First-principles data

DFT (r2SCAN) gives an O atom (bonded to 2 In, 1 Ga and 1 Zn; 3.76 Å from the defect) at interstitial H (charge -1; as a hydroxyl; nearest metals Ga at 2.6 Å, Zn at 2.6 Å, Zn at 2.7 Å, In at 3.0 Å and Ga at 3.2 Å) in amorphous InGaZnO4 (remark: not checked against measurements; a learned potential made the glass; it may ionize in a larger cell; metals trap two of the electrons, and in HSE06 such forms are almost never as stable as charge +1; includes a lasting rearrangement of the glass; without the cell's charged background, about 0.2 eV higher per unit of positive charge; with the core hole its sign may differ) an initial-state ΔBE(O 1s) vs. the O mean in the defect-free film of 0.46 eV and an O 1s binding energy shift in the initial-state approximation, relative to the same atom without the defect of -0.09 eV.
r²SCAN on r²SCAN+rVV10 geometries predicts that a surface O atom (bonded to Si, and to Zr of the adsorbate; 0.3 Å below the adsorbate-free surface's top heavy atom) beside the adsorbed product of the step O-Zr(NEtMe)3* + H2O → O-Zr(NEtMe)2(OH)* + HNEtMe (earlier: Zr(NEtMe)4 binds at O-H and loses NEtMe as HNEtMe) on α-cristobalite SiO2(101) with 4.9 single silanols per nm² (coverage 0.61 per nm²) (remark: the product may have lower forms) has a ground-state partial charge on O from Bader analysis of -1.50 e and an O Bader charge (core-hole state, incl. hole charge) of -0.85 e.